Compound & System & Theory & Remark & Result \\
\hline
Al$_{3}$Ti thermal ALD (substrate: Al-terminated Al$_{3}$Ti(110), pulse 1: Ti(N(CH$_{3}$)$_{2}$)4, pulse 2: AlI$_{3}$, pulse 3: H$_{2}$) & doses: 10 Pa for 2 s then 100 Pa for 10 s then 100 Pa for 10 s, with 5 s purges & a mean-field microkinetic model on rev-vdW-DF2 (worse than guessing on published processes) & this model missed its lab check; the model has no sink for the precursor's carbon, so any that stays limits growth; saturation is unsure, as dense layers rebuild the surface; etching, with solid TiC favoured; that may be false, as this functional puts deposition too far uphill & net Al deposition per ALD cycle at 300 °C -1.5 atoms/nm²; net Ti deposition per ALD cycle at 300 °C -0.49 atoms/nm² \\
thermal ALD of CoAl on Al/Co-terminated CoAl(110) from Co(iPr-dad)2, then Al(C2H5)3 & doses: 10 Pa for 2 s then 100 Pa for 10 s, with 5 s purges, iPr-dad: 1,4-diisopropyl-1,4-diazabutadiene & a mean-field microkinetic model on optB88-vdW//rev-vdW-DF2 (worse than guessing on published processes) & this model missed its lab check; the model has no sink for the precursor's carbon, so any that stays limits growth; no growth of CoAl, with solid C favoured; that may be false, as this functional puts deposition too far uphill; the co-reactant alone keeps depositing its own metal; not yet steady & net Al deposition per ALD cycle at 300 °C 0.16 atoms/nm²; net Co deposition per ALD cycle at 300 °C 0.00 atoms/nm² \\
thermal ALD of Al3Ta on Al-terminated Al3Ta(110) from TaI5, then AlH(CH3)2 & doses: 10 Pa for 2 s then 100 Pa for 10 s, with 5 s purges & a mean-field microkinetic model on optB88-vdW//rev-vdW-DF2 (worse than guessing on published processes) & this model missed its lab check; growth from the precursor alone may be false; self-limited growth, off the film's composition; the outcome rests on a by-product's vapour pressure, which is very unsure & net Al deposition per ALD cycle at 200 °C 4.0 atoms/nm²; net Ta deposition per ALD cycle at 200 °C 3.5 atoms/nm² \\
thermal ALD of RhAl on Al/Rh-terminated RhAl(110) from Rh(CH2CHCH2)(CO)2, then AlI3, then H2 & doses: 10 Pa for 2 s then 100 Pa for 10 s then 100 Pa for 10 s, with 5 s purges & a mean-field microkinetic model on RPBE//rev-vdW-DF2 (worse than guessing on published processes) & this model missed its lab check; the model has no sink for the precursor's carbon, so any that stays limits growth; self-limited growth & net Al deposition per ALD cycle at 300 °C 4.9 atoms/nm²; net Rh deposition per ALD cycle at 300 °C 4.9 atoms/nm²; net Al deposition per ALD cycle at 400 °C 6.1 atoms/nm²; net Rh deposition per ALD cycle at 400 °C 6.1 atoms/nm² \\
thermal ALD of RuAl on Al-terminated RuAl(100) from Ru(dmbd)(CO)3, then Al(CH3CH(CH2)CH3)3 & doses: 10 Pa for 2 s then 100 Pa for 10 s, with 5 s purges, dmbd: 2,3-dimethylbutadiene & a mean-field microkinetic model on rev-vdW-DF2 (worse than guessing on published processes) & this model missed its lab check; growth from the precursor alone may be false; the model has no sink for the precursor's carbon, so any that stays limits growth; no growth of RuAl, with solid Al2O3 favoured; that may be false, as this functional puts deposition too far uphill; the co-reactant alone keeps depositing its own metal; not yet steady & net Al deposition per ALD cycle at 100 °C 0.12 atoms/nm²; net Ru deposition per ALD cycle at 100 °C 0.00 atoms/nm² \\
thermal ALD of NiAl on Al/Ni-terminated NiAl(110) from Ni(tmeda)Cl2, then AlH(CH3)2 & doses: 10 Pa for 2 s then 100 Pa for 10 s, with 5 s purges, tmeda: tetramethylethylenediamine & a mean-field microkinetic model on rev-vdW-DF2 (worse than guessing on published processes) & this model missed its lab check; the model has no sink for the precursor's carbon, so any that stays limits growth; saturation is unsure, as dense layers rebuild the surface; no growth of NiAl, with solid C favoured; that may be false, as this functional puts deposition too far uphill; not yet steady & net Al deposition per ALD cycle at 200 °C 0.075 atoms/nm²; net Ni deposition per ALD cycle at 200 °C 0.0071 atoms/nm² \\
thermal ALD of Al$_{3}$Sc on Al/Sc-terminated Al$_{3}$Sc(111) using ScI$_{3}$ and then Al(CH$_{3}$)$_{3}$ & doses: 10 Pa for 2 s then 100 Pa for 10 s, with 5 s purges & a mean-field microkinetic model on optB88-vdW//rev-vdW-DF2 (worse than guessing on published processes) & this model missed its lab check; saturation is unsure, as dense layers rebuild the surface; no growth of Al3Sc, with solid C favoured; that may be false, as this functional puts deposition too far uphill; not yet steady & net Al deposition per ALD cycle at 300 °C 0.00 atoms/nm²; net Sc deposition per ALD cycle at 300 °C 0.00 atoms/nm² \\
thermal atomic layer deposition of TiAl on the Al-terminated (110) surface of γ-TiAl by sequential exposure to TiF$_{4}$ and Al(CH$_{3}$)$_{3}$ & doses: 10 Pa for 2 s then 100 Pa for 10 s, with 5 s purges & a mean-field microkinetic model on optB88-vdW//rev-vdW-DF2 (worse than guessing on published processes) & this model missed its lab check; saturation is unsure, as dense layers rebuild the surface; no growth of TiAl, with solid TiC favoured; that may be false, as this functional puts deposition too far uphill; not yet steady & net Al deposition per ALD cycle at 100 °C 0.00 atoms/nm²; net Ti deposition per ALD cycle at 100 °C 0.020 atoms/nm²; net Al deposition per ALD cycle at 200 °C 0.085 atoms/nm²; net Ti deposition per ALD cycle at 200 °C 0.074 atoms/nm²; net Al deposition per ALD cycle at 300 °C 0.028 atoms/nm²; net Ti deposition per ALD cycle at 300 °C 0.00 atoms/nm² \\
thermal ALD of CuAl2 on Al-terminated θ-CuAl2(001) from [CuI]3, then Al(C2H5)3 & doses: 10 Pa for 2 s then 100 Pa for 10 s, with 5 s purges & a mean-field microkinetic model on r2SCAN+rVV10//rev-vdW-DF2 (worse than guessing on published processes) & this model missed its lab check; growth from the precursor alone may be false; saturation is unsure, as dense layers rebuild the surface; unlimited, CVD-like growth from an endless supply of gas, off the film's composition & net Al deposition per ALD cycle at 400 °C 84 atoms/nm²; net Cu deposition per ALD cycle at 400 °C 110 atoms/nm² \\
thermal ALD of IrAl on Al/Ir-terminated IrAl(110) from Ir(CH2CHCH2)(CO)3, then Al(CH3CH(CH2)CH3)3 & doses: 10 Pa for 2 s then 100 Pa for 10 s, with 5 s purges & a mean-field microkinetic model on optB88-vdW//rev-vdW-DF2 (worse than guessing on published processes) & this model missed its lab check; growth from the precursor alone may be false; the model has no sink for the precursor's carbon, so any that stays limits growth; unlimited, CVD-like growth from an endless supply of gas, with solid C favoured; the co-reactant alone keeps depositing its own metal; the cycles swing, perhaps falsely, and their mean is taken & net Al deposition per ALD cycle at 300 °C 0.27 atoms/nm²; net Ir deposition per ALD cycle at 300 °C 0.27 atoms/nm² \\